Computed values

## purple plague (AuAl2)
HSE12s results
mean density of states in a window of roughly ±0.4 eV centred on EF: 0.258 states/eV per atom

## nickel germanide (NiGe) (space group P213, no. 198)
OFR2 results
mean density of states in a window of roughly ±0.4 eV centred on EF: 0.477 states/eV per atom

## Ti3Co2Cu3 (space group P-62m)
DFT-HSE06 results
mean density of states in a window of roughly ±0.4 eV centred on EF: 0.373 states/eV per atom

## Al3TeSe3 (space group Pm, no. 6)
rev-vdW-DF2 results
mean density of states in a window of roughly ±0.4 eV centred on EF: 0.194 states/eV per atom
formation energy referenced to the R-3m phases of Al3Se4 and Al3Te4: 20.27 meV atom⁻¹

## Ge6Si5C (space group Pm, no. 6)
DFT (LDA) results
mean density of states in a window of roughly ±0.4 eV centred on EF: 0.076 states/eV per atom

## YNiSn (space group P31m, no. 157), neutral nickel vacancy (next to 6 Sn and 3 Y), supercell of 27 atoms
DFT-PBEsol results
mean density of states in a window of roughly ±0.4 eV centred on EF: 0.512 states/eV per atom

## Mo2Rh3Co3 (space group P-6m2, no. 187), neutral molybdenum vacancy (site 2 of 2), supercell of 24 atoms
DFT-PBEsol results
mean density of states in a window of roughly ±0.4 eV centred on EF: 1.007 states/eV per atom
spin polarization near EF: -22.62 %
net magnetic moment of the simulation cell (spin only): 8.739 Bohr magnetons
largest atomic spin magnetic moment: 1.179 Bohr magnetons

## Cu3NiTeSe3 (space group R3m, no. 160)
AM05 results
mean density of states in a window of roughly ±0.4 eV centred on EF: 0.776 states/eV per atom
formation energy referenced to the P-43m phases of Cu3NiTe4 and Cu3NiSe4: -8.833 meV atom⁻¹

## Sr2Au3Sn4Ge (space group C222, no. 21), copper replacing gold (5-fold site), 1 out of 9
DFT-HSE06 results
mean density of states in a window of roughly ±0.4 eV centred on EF: 0.298 states/eV per atom

## La6ZrO12 (space group R-3, no. 148)
DFT-r2SCAN results
mean density of states in a window of roughly ±0.4 eV centred on EF: 1.039 states/eV per atom

## Y3PdCu2 (space group P4/mmm), neutral Y vacancy (next to 4 Cu and 4 Pd), 24-atom cell
AM05 results
mean density of states in a window of roughly ±0.4 eV centred on EF: 0.754 states/eV per atom

## titanium monoxide (TiO) (space group P-62m, no. 189), cerium replacing titanium (6-fold site), Ce doping level: 11.1%
DFT-r2SCAN results
remark: doubtful: the average over energy may be far from the value at the Fermi level itself, and can even change the other way
mean density of states in a window of roughly ±0.4 eV centred on EF: 0.461 states/eV per atom

## Ti4MnSe8 (space group R-3m, no. 166), tin replacing titanium (site 2 of 2), 1 out of 16
DFT (LDA) results
remark: doubtful
mean density of states in a window of roughly ±0.4 eV centred on EF: 0.513 states/eV per atom
spin polarization near EF: -5.63 %
net magnetic moment of the simulation cell (spin only): 16.65 Bohr magnetons

## Ca2Pd3Ga (space group R-3m, no. 166), tantalum replacing calcium, Ta doping level: 6.25%
DFT-HSE06 results
mean density of states in a window of roughly ±0.4 eV centred on EF: 0.360 states/eV per atom

## Ca3PdAl3Ge2 (space group P31m), As substituting for Ge, 1 in 6
DFT-HSE06 results
mean density of states in a window of roughly ±0.4 eV centred on EF: 0.248 states/eV per atom

## ordered Pt2AgSe3.75S0.25 (space group Pm, no. 6)
TM results
mean density of states in a window of roughly ±0.4 eV centred on EF: 0.474 states/eV per atom

## Sc5Si3 (space group P63/mcm, no. 193), lead replacing silicon, 1 out of 12
DFT-r2SCAN results
mean density of states in a window of roughly ±0.4 eV centred on EF: 0.609 states/eV per atom

## PdAuSn4 (space group P4/mmm)
HISS+SOC results
mean density of states in a window of roughly ±0.4 eV centred on EF: 0.331 states/eV per atom

## NbMo3Fe8 (space group P3m1, no. 156), manganese replacing iron (site 4 of 4), 1 out of 24
DFT-r2SCAN results
remark: doubtful
mean density of states in a window of roughly ±0.4 eV centred on EF: 0.833 states/eV per atom
spin polarization near EF: -2.28 %
net magnetic moment of the simulation cell (spin only): 56.7 Bohr magnetons
largest atomic spin magnetic moment: 3.033 Bohr magnetons

## Nb3Rh (space group Pm-3n, no. 223), hafnium replacing niobium, 1 out of 24
DFT-r2SCAN results
mean density of states in a window of roughly ±0.4 eV centred on EF: 0.783 states/eV per atom

## TiTaAlC (space group P-6m2, no. 187), nitrogen replacing carbon, 1 out of 8
r²SCAN+SOC results
mean density of states in a window of roughly ±0.4 eV centred on EF: 0.333 states/eV per atom

## BaCaMg (space group C2/m)
TM results
mean density of states in a window of roughly ±0.4 eV centred on EF: 1.259 states/eV per atom

## Ba2Pd4AuSn3 (space group P-4m2, no. 115)
OFR2 results
mean density of states in a window of roughly ±0.4 eV centred on EF: 0.534 states/eV per atom

## AgCu8Se6 (space group R-3, no. 148), neutral copper vacancy (7-fold site), supercell of 30 atoms
DFT-HSE06 results
mean density of states in a window of roughly ±0.4 eV centred on EF: 0.460 states/eV per atom

## InSbTe3 (space group Cm)
r²SCAN+D3(BJ) results
mean density of states in a window of roughly ±0.4 eV centred on EF: 0.147 states/eV per atom

## Mg2LaAg (space group F-43m), Zn substituting for Mg (next to 4 Ag and 4 Mg), 1 in 16
DFT-HSE06 results
mean density of states in a window of roughly ±0.4 eV centred on EF: 0.496 states/eV per atom

## La3AgAu (space group Cmcm)
DFT-r2SCAN results
mean density of states in a window of roughly ±0.4 eV centred on EF: 1.042 states/eV per atom
shear modulus (VRH average): 18.00 GPa
Hill-averaged Young's modulus: 46.72 GPa
formation energy referenced to the I4/mmm phases of La3Au2 and La3Ag2: -1.081 meV atom⁻¹
Poisson's ratio (Voigt–Reuss–Hill average): 0.298
longitudinal wave velocity of the polycrystalline aggregate: 2.758 km/s

## SnCSi6 (space group I212121, no. 24)
DFT (LDA) results
mean density of states in a window of roughly ±0.4 eV centred on EF: 0.081 states/eV per atom

## Ca2BiS (space group R-3m), P substituting for S, 1 in 7
r²SCAN+D3(BJ)-ATM results
remark: doubtful: the average over energy may be far from the value at the Fermi level itself, and can even change the other way
mean density of states in a window of roughly ±0.4 eV centred on EF: 0.129 states/eV per atom

## delafossite PdCoO2 (space group R-3m, no. 166), cadmium replacing cobalt, 1 out of 7
DFT-PBEsol results
remark: doubtful
mean density of states in a window of roughly ±0.4 eV centred on EF: 0.608 states/eV per atom

## Ta2PtAl3 (space group R-3m, no. 166), neutral platinum vacancy, supercell of 24 atoms
DFT-PBEsol results
mean density of states in a window of roughly ±0.4 eV centred on EF: 0.521 states/eV per atom

## SrPt2GaGe (space group P4/nmm, no. 129), neutral native gallium interstitial, supercell of 30 atoms
HISS results
mean density of states in a window of roughly ±0.4 eV centred on EF: 0.356 states/eV per atom